Calculated properties

| compound | system | method | remark | initial-state O 1s binding energy relative to the average for oxygen in the defect-free film [eV] | initial-state oxygen 1s core-electron binding energy minus that of the same atom without the defect [eV] |
|---|---|---|---|---|---|
| amorphous InGaZnO4 | O atom (bonded to 1 In and 2 Ga; 3.02 Å from the defect) (the higher in shift of 2 such) at interstitial H (charge +1; as a hydroxyl; nearest metals Ga at 2.5 Å, Ga at 2.6 Å, In at 2.6 Å, Ga at 2.9 Å and Zn at 3.1 Å) | r²SCAN | not checked against measurements; a learned potential made the glass; without the cell's charged background, about 0.2 eV higher per unit of positive charge; with the core hole its sign may differ | 0.08 | 0.32 |